TiO₂ in Fd-3m, No. 227, biaxially strained by +1.5% in the (001) plane by GFN1-xTB (tight binding) => computed minimum vertical band gap 3.127 eV; vs expt.: unstrained TiO2 (anatase, I41/amd): smallest direct gap 3.5 eV